Q: What does PBEsol give for Si: the Si(001) surface with 4 N and 2 H added, structure 9a5bde?
A: The energy from the start is -0.95 eV.